First-principles data

Al2CoCuNi [No. 156]
functional: r2SCAN-L
remark: doubtful: it includes the strain energy of another functional's geometry
formation energy: -0.3 eV/atom

ordered Mg0.25Cd0.75Se0.5Te0.5 [No. 35], point defect Bi_Te, 1 in every 8 substituted
functional: LDA
remark: doubtful: the moment doesn't fit the electron count, so bands are partly filled on this k-mesh
net spin moment of the cell: 0.532 μB
largest spin moment on one atom: 0.123 μB

Ga5HfMg2 [No. 2], point defect V_Mg^{0}, 32-atom supercell
functional: r2SCAN
density of states within about 0.4 eV of the Fermi level: 0.334 states/eV per atom

Sc6Te3SeS2 [C2/m]
functional: r2SCAN
lattice constant a: 6.787 Å
lattice constant b: 11.77 Å
lattice constant c: 6.930 Å
density: 5.051 g/cm³
mean distance to the nearest neighbour: 2.671 Å
β of the conventional cell: 109.0 °